DFT results

Calculations on Al6Re (space group Cmcm) (Al-rich by 0.2 at.%) with RPBE + transition-state theory with r²SCAN vibrations (remark: the same calculation in r2SCAN missed its lab check on diffusion in compounds; a lower path may exist; may depend on the cell's size) yield an activation energy for net-transport (non-tracer) diffusion of whole formula units along the c axis at 300 °C of 3.57 eV, a lg(D∥c/(cm²/s)) for net, non-tracer transport of complete formula units, T = 100 °C of -50.0, a lg(D∥c/(cm²/s)) for net, non-tracer transport of complete formula units, T = 300 °C of -33.2 and a lg(D∥c/(cm²/s)) for net, non-tracer transport of complete formula units, T = 400 °C of -28.5.